Calculated properties

Within PET-OMAD-S+D3(BJ) (machine-learned potential), Cd4SeTe3 [Amm2, No. 38] is found to have a compression modulus of 47 GPa.
Within MACE-MPA-0 (machine-learned potential), Ti7Co6 [R-3m] is found to have a compression modulus of 149 GPa.
Cd4HgS2Te2Se [Cm, No. 8] was studied in PET-OMAD-S (machine-learned potential), where its compression modulus equals 49 GPa.
YScNb2O8 [P2, No. 3] was studied in MACE-MPA-0 (machine-learned potential), where its compression modulus equals 122 GPa.